Within scalar-relativistic MP2, an isolated Cd⁰–I⁰ atom pair (lowest electronic state found, head-on collision, vs. center-of-mass energy) (remark: not checked against measurements; less sure, as one determinant describes the pair poorly) is found to have a distance of closest approach (at 300 eV) of 0.995 Å.
Within scalar-relativistic Hartree-Fock, an isolated neutral Ir–Ir atom pair (lowest electronic state found, head-on collision, vs. center-of-mass energy) (remark: not checked against measurements; lacks spin-orbit coupling, which matters here) is found to have a distance of closest approach (at 1 eV) of 2.076 Å, a distance of closest approach (at 3 eV) of 1.942 Å, a distance of closest approach (at 10 eV) of 1.727 Å, a distance of closest approach (at 30 eV) of 1.481 Å, a distance of closest approach (at 100 eV) of 1.231 Å and a distance of closest approach (at 300 eV) of 1.007 Å.
Within scalar-relativistic ωB97M-V, an isolated pair of neutral Tc and Cd atoms (lowest electronic state found, head-on collision, by centre-of-mass energy) (remark: not checked against measurements) is found to have a distance of closest approach (at 1 eV) of 2.289 Å, a distance of closest approach (at 3 eV) of 2.057 Å, a distance of closest approach (at 10 eV) of 1.772 Å, a distance of closest approach (at 30 eV) of 1.495 Å, a distance of closest approach (at 100 eV) of 1.185 Å and a distance of closest approach (at 300 eV) of 0.932 Å.
an isolated Ru⁰–Pd⁰ atom pair (lowest electronic state found, head-on collision, vs. center-of-mass energy) was studied in scalar-relativistic MP2 (remark: not checked against measurements; less sure, as one determinant describes the pair poorly), where its distance of closest approach (at 1 eV) equals 1.841 Å, its distance of closest approach (at 3 eV) equals 1.743 Å and its distance of closest approach (at 10 eV) equals 1.570 Å.
Within scalar-relativistic r2SCAN, an isolated Na⁰–Nb⁰ atom pair (lowest electronic state found, head-on collision, vs. center-of-mass energy) (remark: not checked against measurements) is found to have a distance of closest approach (at 1 eV) of 2.118 Å, a distance of closest approach (at 3 eV) of 1.870 Å, a distance of closest approach (at 10 eV) of 1.536 Å, a distance of closest approach (at 30 eV) of 1.261 Å, a distance of closest approach (at 100 eV) of 0.951 Å and a distance of closest approach (at 300 eV) of 0.698 Å.
Within scalar-relativistic r2SCAN, an isolated pair of neutral Br and Pd atoms (lowest electronic state found, head-on collision, by centre-of-mass energy) (remark: not checked against measurements) is found to have a distance of closest approach (at 1000 eV) of 0.649 Å and a distance of closest approach (at 3000 eV) of 0.4646 Å.
an isolated N⁰–Mo⁰ atom pair (lowest electronic state found, head-on collision, vs. center-of-mass energy) was studied in scalar-relativistic LDA (remark: not checked against measurements), where its distance of closest approach (at 1 eV) equals 1.234 Å, its distance of closest approach (at 3 eV) equals 1.203 Å, its distance of closest approach (at 10 eV) equals 1.124 Å, its distance of closest approach (at 30 eV) equals 0.996 Å, its distance of closest approach (at 100 eV) equals 0.812 Å and its distance of closest approach (at 300 eV) equals 0.625 Å.
Within scalar-relativistic CCSD(T), an isolated Zn⁰–Zr⁰ atom pair (lowest electronic state found, head-on collision, vs. center-of-mass energy) (remark: not checked against measurements) is found to have a distance of closest approach (at 1 eV) of 2.224 Å, a distance of closest approach (at 30 eV) of 1.353 Å, a distance of closest approach (at 100 eV) of 1.059 Å, a distance of closest approach (at 300 eV) of 0.819 Å, a distance of closest approach (at 1000 eV) of 0.608 Å and a distance of closest approach (at 3000 eV) of 0.4273 Å.
an isolated Cd⁰–Te⁰ atom pair (lowest electronic state found, head-on collision, vs. center-of-mass energy) was studied in scalar-relativistic Hartree-Fock (remark: not checked against measurements), where its distance of closest approach (at 1000 eV) equals 0.730 Å and its distance of closest approach (at 3000 eV) equals 0.527 Å.
Within scalar-relativistic PBE0, an isolated Xe⁰–Ir⁰ atom pair (lowest electronic state found, head-on collision, vs. center-of-mass energy) (remark: not checked against measurements; lacks spin-orbit coupling, which matters here) is found to have a distance of closest approach (at 1 eV) of 2.180 Å, a distance of closest approach (at 3 eV) of 2.015 Å, a distance of closest approach (at 10 eV) of 1.794 Å, a distance of closest approach (at 30 eV) of 1.551 Å and a distance of closest approach (at 100 eV) of 1.276 Å.
Within scalar-relativistic MP2, an isolated B⁰–Br⁰ atom pair (lowest electronic state found, head-on collision, vs. center-of-mass energy) (remark: not checked against measurements) is found to have a distance of closest approach (at 1 eV) of 1.368 Å, a distance of closest approach (at 3 eV) of 1.318 Å, a distance of closest approach (at 10 eV) of 1.200 Å, a distance of closest approach (at 30 eV) of 1.027 Å, a distance of closest approach (at 100 eV) of 0.779 Å and a distance of closest approach (at 300 eV) of 0.551 Å.
Within scalar-relativistic PBE0, an isolated pair of neutral Sr and Tl atoms (lowest electronic state found, head-on collision, by centre-of-mass energy) (remark: not checked against measurements) is found to have a distance of closest approach (at 300 eV) of 0.980 Å, a distance of closest approach (at 1000 eV) of 0.729 Å and a distance of closest approach (at 3000 eV) of 0.529 Å.